Simulation summary

Formula; Symmetry; Functional; Remark; Result
Ba4LaMn3O12; No. 166; r2SCAN+U; may be too low, without LO-TO splitting; phonon cutoff frequency 743 cm-1
PbTi2O5; No. 59; r2SCAN; -; "phonon cutoff frequency 950 cm-1; highest zone-centre LO frequency 950 cm-1; mean vibrational frequency 350 cm-1; θD (from mean phonon frequency) 672 K; largest phonon band gap 84 cm-1; zero-point energy correction 65.1 meV per atom"
CsSb2S4; P-1; r2SCAN+rVV10; -; "phonon cutoff frequency 477 cm-1; mean vibrational frequency 163 cm-1; θD (from mean phonon frequency) 312 K; largest phonon band gap 128 cm-1; zero-point energy correction 30.2 meV per atom; constant-volume specific heat capacity at 298 K 0.323 J/(g K)"
AgFeOSe; No. 129; r2SCAN; "has imaginary modes; may be too low, without LO-TO splitting"; phonon cutoff frequency 576 cm-1
marcasite-type ruthenium ditelluride; -; r2SCAN; -; "phonon cutoff frequency 267 cm-1; highest zone-centre LO frequency 267 cm-1; mean vibrational frequency 164 cm-1; θD (from mean phonon frequency) 315 K; largest phonon band gap 0 cm-1; zero-point energy correction 30.6 meV per atom"
aluminum orthovanadate; No. 12; r2SCAN; -; "phonon cutoff frequency 1076 cm-1; highest zone-centre LO frequency 1076 cm-1; mean vibrational frequency 457 cm-1; θD (from mean phonon frequency) 876 K; largest phonon band gap 0 cm-1; zero-point energy correction 84.9 meV per atom"
BaRh2O6; No. 162; r2SCAN; may be too low, without LO-TO splitting; phonon cutoff frequency 663 cm-1
Mg2HgCdS4; No. 121; r2SCAN; -; "phonon cutoff frequency 385 cm-1; highest zone-centre LO frequency 385 cm-1; mean vibrational frequency 204 cm-1; θD (from mean phonon frequency) 391 K; largest phonon band gap 24 cm-1; zero-point energy correction 37.9 meV per atom"
LaPN2; C2/c; r2SCAN; -; "phonon cutoff frequency 1089 cm-1; highest zone-centre LO frequency 1089 cm-1; mean vibrational frequency 355 cm-1; θD (from mean phonon frequency) 682 K; largest phonon band gap 380 cm-1; zero-point energy correction 66.1 meV per atom"
Nb2CS MAX phase; -; r2SCAN; -; "phonon cutoff frequency 646 cm-1; mean vibrational frequency 296 cm-1; θD (from mean phonon frequency) 567 K; largest phonon band gap 141 cm-1; zero-point energy correction 55.0 meV per atom; constant-volume specific heat capacity at 298 K 0.357 J/(g K)"
CsCN7; P212121; r2SCAN; -; "phonon cutoff frequency 2255 cm-1; highest zone-centre LO frequency 2255 cm-1; mean vibrational frequency 634 cm-1; θD (from mean phonon frequency) 1217 K; largest phonon band gap 729 cm-1; zero-point energy correction 118.0 meV per atom"
BiCoO(AsO4); No. 2; r2SCAN+U; -; "phonon cutoff frequency 871 cm-1; highest zone-centre LO frequency 867 cm-1; mean vibrational frequency 354 cm-1; θD (from mean phonon frequency) 679 K; largest phonon band gap 160 cm-1; zero-point energy correction 65.8 meV per atom"
MnPdAs; P-62m; r2SCAN; -; "phonon cutoff frequency 240 cm-1; mean vibrational frequency 126 cm-1; θD (from mean phonon frequency) 242 K; largest phonon band gap 15 cm-1; zero-point energy correction 23.4 meV per atom; constant-volume specific heat capacity at 298 K 0.305 J/(g K)"
Ba2IrO4; I4/mmm; r2SCAN; "has imaginary modes; may be too low, without LO-TO splitting"; phonon cutoff frequency 718 cm-1
yttrium zirconate; No. 12; r2SCAN; -; "phonon cutoff frequency 909 cm-1; highest zone-centre LO frequency 909 cm-1; mean vibrational frequency 336 cm-1; θD (from mean phonon frequency) 644 K; largest phonon band gap 68 cm-1; zero-point energy correction 62.5 meV per atom"
CaZn2(O2)(PO4)2; No. 15; r2SCAN; -; "phonon cutoff frequency 1611 cm-1; mean vibrational frequency 441 cm-1; θD (from mean phonon frequency) 846 K; largest phonon band gap 435 cm-1; zero-point energy correction 82.1 meV per atom; constant-volume specific heat capacity at 298 K 0.666 J/(g K)"